Calculated properties

* amorphous mixed oxide of indium, gallium and zinc in the atomic proportions 1:2:1, Ga atom (with a share of the trapped electrons; neighbours O at 1.85, 1.87 and 1.87 Å; nearest metal Zn at 2.48 Å; 1.28 Å from the defect) at an O vacancy (charge 0; the missing O was bonded to 2 Ga and 2 Zn; nearest metals Ga at 1.3 Å, Zn at 1.8 Å, Zn at 2.0 Å, Ga at 2.4 Å and Ga at 3.2 Å): r²SCAN (remark: a learned potential made the glass; includes a lasting rearrangement of the glass) defect-induced increase in the s-electron population of the atom's sphere 0.11
* amorphous Ta3N5, reaction Ta-N + H2 → Ta-H + H-N of one molecule with one Ta-N bond, at one 2.2 Å bond picked for a low transition state, with the attacked Ta bonded to 6 N, and the leaving N to 4 Ta at angles of 96°, 98° and 160° to the bond: r2SCAN on r2SCAN+rVV10 geometries (remark: not checked against measurements; a learned potential made the glass; the search is unsure in glasses with a metal) reactant complex energy with respect to the isolated molecule and the empty glass 0.59 eV
* diamond cubic silicon, Si self-interstitial next to a Ge substitutional, net magnetization 1 μB (q = +1), 0 μB (q = 0), metastable geometry for q = 0: r²SCAN (remark: one charge is never the lowest (negative U); it has rearranged away from the named sites; such values missed their lab check) reorganization energy in charge state +1, from the optimized geometry of charge state 0 0.35 eV, reorganization energy in charge state 0, from the optimized geometry of charge state +1 0.19 eV
* gas-phase dissociative electron attachment e⁻ + TiH(vinyl)3 → TiH(vinyl)2 + C2H3⁻: ωB97M-V//ωB97X-D3(BJ) (remark: not checked against measurements; unsure, as CCSD(T) disagrees) thermochemical onset at 0 K 1.92 eV
* TaN (tantalum nitride) (P-6m2, no. 187), Br_i diffusion, at the energy minimum Br displaces one N atom and sits on its lattice site: r2SCAN+rVV10 on rescaled r2SCAN geometries (remark: not checked against measurements; the small cell strains the interstitial, raising its energy; the small cell strains the saddle, raising its energy; a lower path may have been missed; reaching this path from the most stable site may cost more) classical migration barrier in the [001] direction (no zero-point correction) 5.45 eV, migration energy Em along [001] including r2SCAN ZPE 5.43 eV
* Si2CN4 (silicon carbodiimide nitride) (Aea2, no. 41), Au-for-Si substitution: DD-RSH-CAM (remark: this charge state isn't settled) shortest Au–N bond length, q = +4 1.98 Å, Au displacement from the ideal lattice site, charge state +4 1.42 Å, shortest Au–C bond length, q = +3 2.00 Å, Au displacement from the ideal lattice site, charge state +3 1.15 Å, shortest Au–C bond length, q = +2 1.99 Å, Au displacement from the ideal lattice site, charge state +2 1.14 Å
* beta-Si3N4 (P63/m), vacancy of N next to interstitial H, on the N site with 3 Si neighbours at a mean 1.74 Å, net spin 0 μB at charge 0 and 1 μB at charge -1, in a metastable form at charge 0: DD-r2SCAN (remark: one charge is never the lowest (negative U); such values missed their lab check) vertical emission energy for radiative capture of an electron by the defect in charge state 0 1.03 eV, vertical optical ionization energy, electron to the conduction band, initial charge state -1 4.03 eV, vertical PL energy, valence band hole captured by the defect at q = -1 2.92 eV, E_opt (vertical), hole photoionization to the valence band from charge 0 5.92 eV
* quartz-type germanium dioxide, Si-for-Ge substitution next to an Al-for-Ge substitution, charge +1, spin 1, about C1 symmetry, nucleus: Ge with 4 O at 1.71 to 1.86 Å, 1.86 Å from the atom with the most spin: PBEsol on HSE06 geometries (remark: the isotropic part lacks core polarization) isotropic component of the germanium-73 hyperfine tensor 5.70 MHz, b(⁷³Ge) (hyperfine tensor with A∥ = a + 2b) 0.14 MHz
* reaction 5 Ti(CH3)Cl3(g) + 54 SiH2I2(g) → Ti5Si3(s) + 36 SiHI3(g) + 15 SiH3Cl(g) + 11 H2(g) + 5 CH4(g): optB88-vdW//rev-vdW-DF2 (remark: this method missed its lab check, putting depositions too far uphill) ZPE-uncorrected reaction energy (electronic energies only) -2.81 eV, reaction free energy ΔG(T = 200 °C, pi = 1 bar for each gas) -4.31 eV, reaction free energy ΔG(T = 300 °C, pi = 1 bar for each gas) -4.64 eV, reaction free energy ΔG(T = 400 °C, pi = 1 bar for each gas) -5.05 eV
* amorphous ternary oxide containing gallium and zinc in a mole ratio of 1 to 1, Ga atom (bonded to 4 O at 1.83 to 1.86 Å) (the higher in coupling of 2 such), quenched structure 6, no defects: LAK on r2SCAN geometries (remark: such values missed their lab check; a learned potential made the glass) nuclear quadrupole coupling constant C_Q of ⁷¹Ga -8.6 MHz
* aqueous [Ce(C4H5O6)(H2O)6]³⁺, dodecahedral, singlet, ligand bound by 1 alcohol O and 1 carboxyl O, protonated at alcohol O and carboxyl O ×2; ligand, in any protonation state: L-tartrate: B3LYP-D4/C-PCM with no outer waters max. harmonic vib. freq. 3822 cm^-1
* an O vacancy near the interface of SiO2 on Si(001), 5.9 Å into the amorphous SiO2 from interface 1, total charge 0, reaction: Si-Si + a free H atom → Si• + H-Si, or a bridge of H: HISS (remark: one path at one site in one model; an end point may not be fully relaxed; may include a change elsewhere in the stack; the path dips below its start; not checked against measurements) initial-state energy referenced to the neutral site and a free hydrogen atom 0.05 eV
* uncovered (10-10) surface of hexagonal wurtzite-type ZnO, ordered monolayer of the amine C12H27N (R-NH2 → RNH2*, R = dodecyl), areal density 4.47 nm⁻², 3-molecule supercell: optB88-vdW on rev-vdW-DF2 geometries (remark: not checked against measurements) grafting energy per molecule from the vapour onto the ungrafted surface (favourable when negative) -2.65 eV
* β-gallium oxide (C2/m, no. 12), Li-for-Ga substitution next to a Hf-for-Ga substitution, most stable geometry for each charge state: DD-r2SCAN (remark: not checked against measurements) defect relaxation volume in charge state +1 at EF = E_VBM 10.3 Å^3, relaxation volume at charge +1, Fermi level at the bottom of the conduction band 17.5 Å^3
* initially bare NiAl(110), after adsorbing 13.0 N per nm², reaction NH3(g) → N(surface) + 3/2 H2(g), 0.92 nm² cell: rev-vdW-DF2//r2SCAN+rVV10 (remark: r2SCAN+rVV10 missed its lab check; a rebuilt layer, which a real surface needn't reach; its electronic state is in doubt; r2SCAN+rVV10's magnetism here may be an artefact) ΔEr averaged over coverage from 0 to this value 0.18 eV
* TaB2 (P6/mmm), Mg migration by the vacancy mechanism, on Ta's site, paired with a vacancy of Ta: RPBE on r2SCAN geometries (remark: the same calculation in r2SCAN missed its lab check; a structure wasn't relaxed in its final electronic state) Q at fixed vacancy concentration 6.21 eV
* 4H-silicon carbide, P-for-C substitution next to a Mg-for-Si substitution, 4H polytype, charge 0, Cs but nearly C3v symmetry, local vibrational mode: the 2nd highest of 4, in a phonon gap: RPBE at r2SCAN's lattice (remark: its lab check passed, but had no case like this) harm. freq. 701 cm^-1
* rs-ZnO with 2.08% Hf and 2.08% charge-compensating vacancies on the cation sites, 0 GPa, Zn46HfO48 quasirandom supercell, single configuration: r2SCAN+rVV10 (remark: not checked against measurements) lattice constant a 4.262 Å
* Si2H6* on Cl-precovered Rh(211), 5.6 Cl nm⁻², cell cross-section 1.07 nm^2: optB88-vdW//rev-vdW-DF2 (remark: the same calculation in rev-vdW-DF2 missed its lab check on clean surfaces; an adsorbed state may be short-lived; only a state on top of the layer, and a chemisorbed one may have been missed; it may split as it lands) adsorption energy E_ads (negative = bound) -0.43 eV
* silicon-rich hydrogenated amorphous silicon nitride (SiN:H) with 13% H (modelled as Si52N56H16), one NH3 molecule, at one cell's lowest site, centred 2.3 Å from the nearest atom of the undisturbed glass, closest contact H to H 1.85 Å: rev-vdW-DF2 on r2SCAN+rVV10 geometries (remark: not checked against measurements; the glass is a bond-switching model; for the intact gas, which may also react with the glass) solution energy (relative to the free gas, negative if bound) -0.51 eV
* amorphous form of In2O3, O atom (bonded to 4 In at 2.19 Å), quenched structure 7, no defects: r2SCAN with semicore states (remark: such values missed their lab check; a learned potential made the glass) ¹⁷O quadrupolar coupling constant C_Q 2.25 MHz
* molybdenum deposition on a Mo(111) substrate by thermal ALD with sequential CpMo(NO)(CO)2 and O3 exposures, doses: 10 Pa for 2 s then 100 Pa for 10 s, with 5 s purges: a mean-field microkinetic model on RPBE//rev-vdW-DF2 (worse than guessing on published processes) (remark: this model missed its lab check; the growth of metal is probably false, as such processes give oxides; the precursor already loosens a ligand as it lands; the model has no sink for the precursor's carbon, so any that stays limits growth; saturation is unsure, as dense layers rebuild the surface; no growth of Mo, with solid Mo4O11 favoured; that may be false, as this functional puts deposition too far uphill) net Mo GPC at 100 °C 0.00 atoms/nm², net Mo GPC at 200 °C 0.00 atoms/nm², net Mo GPC at 300 °C 0.00 atoms/nm²
* pre-reaction complex of the gas-phase ligand exchange TiHF3 + BH3 → TiH2F2 + BH2F, S = 0: PW6B95-D3(BJ)//ωB97X-D3(BJ) (remark: not checked against measurements) H_rel (298 K, separated reactants as zero) -178.9 kJ/mol
* amorphous Nb2O5 network, one N2 molecule, most favorable site in one cell, center to nearest glass atom 2.77 Å before insertion, shortest contact after insertion 2.78 Å for N–O: PBE0-D3(BJ) on r2SCAN+rVV10 geometries (remark: not checked against measurements; a learned potential made the glass) solution energy (relative to the free gas, negative if bound) -0.20 eV